{"compound": "LiCl(100) covered by TmTl(110)", "method": "r²SCAN+rVV10", "remark": "this method failed a lab check: work of separation", "separation work [J/m2]": 0.605}
{"compound": "PtSi(100) covered by Hf(10-11), coincidence cell 3", "method": "r²SCAN+rVV10", "separation work [J/m2]": 4.14, "minimum atom–atom distance between film and substrate [Å]": 2.48, "work function difference (Hf minus PtSi) [eV]": -1.12}